Crystal  Symmetry  Method  Result
HfCo₄Cu  No. 216  r2SCAN + SOC  spin magnetisation 0.89 T
Y4Al2S  C2/m  r2SCAN  elastic stiffness C44 51.6 GPa; elastic stiffness C55 45.0 GPa; elastic stiffness C66 67.2 GPa; elastic stiffness C15 4.5 GPa; elastic stiffness C25 6.3 GPa; elastic stiffness C35 -2.5 GPa
Ag2CuPuCl8  P-1  r2SCAN+U+rVV10  barycentre of the filled part of the Pu 5f band referenced to the valence band edge Ev -1.64 eV; number of electrons in occupied 3p states per Cl atom 5.4; barycentre of the filled part of the Cl 3p band referenced to the valence band edge Ev -2.74 eV
Rb2CmF6  P-62m  r2SCAN  formation enthalpy -3.31 eV/atom
Ba₂PdAsH  No. 11  r2SCAN+rVV10  mean atomic volume 26.0 Å³/atom
Ti3Fe4Al  P4/mmm  r2SCAN  number of electrons in occupied 3d states per Ti atom 2.9; normalized first moment of the occupied Ti 3d projected density of states about EF -1.96 eV; number of electrons in occupied 3d states per Fe atom 7.0; normalized first moment of the occupied Fe 3d projected density of states about EF -1.43 eV; number of electrons in occupied 3p states per Al atom 2.4; normalized first moment of the occupied Al 3p projected density of states about EF -3.35 eV
copper(I) hexafluoroarsenate  No. 225  r2SCAN  volume-normalized absorption cross section of a small nanosphere in water (400–700 nm) 24 μm²/μm³; volume-normalized absorption cross section of a small nanosphere in water (700–1350 nm) 8.6 μm²/μm³
Zr₆RhIn₂  No. 189  r2SCAN  principal EFG component Vzz at the Rh site 19.6 ×10²¹ V/m²; Rh quadrupolar asymmetry parameter ηQ 0.00; principal EFG component Vzz at the In site 16.6 ×10²¹ V/m²; In quadrupolar asymmetry parameter ηQ 0.00; In quadrupolar coupling magnitude 309 MHz; highest In NQR frequency 51.5 MHz
Hf₂(CN₂)N₂  No. 164  r2SCAN shifted to the HSE06 gap  long-wavelength refractive index 2.39; clamped-ion dielectric permittivity ε(∞) 5.72; refractive index at 589 nm 2.47; long-wavelength refractive-index anisotropy 0.343; 589 nm birefringence 0.386; Abbe number (νd) 24
Eu₃MoO₆  No. 148  r2SCAN  saturation magnetization 1.62 T; spin polarization of the density of states at the Fermi level 100 %
Y₈Ru₃Pt₂  No. 65  r2SCAN  unscreened intraband plasma energy 2.90 eV; minimum unscreened plasma energy over polarizations 2.62 eV; lowest plasmon energy 11.83 eV; fraction of incident sunlight absorbed by an opaque specimen 45 %; visible light transmission (VLT) through a 10 nm film 27 %; spectral width of the hyperbolic regime 0.00 eV
Cs₃PbNp₃S₈  No. 166  r2SCAN+rVV10  saturation magnetization 0.25 T; spin polarization of the density of states at the Fermi level 100 %